Computed values

Ag$_2$SnGeSi$_2$P$_6$ in #1, ordered P1 structure with 57% unlike-atom pairs / r²SCAN / energy relative to the P1 order with 71% unlike pairs 1.127 meV/atom
GaAlSTeSe in #1, ordered P1 structure with 43% unlike-atom pairs / PBEsol / energy relative to the P1 order with 71% unlike pairs 4.611 meV/atom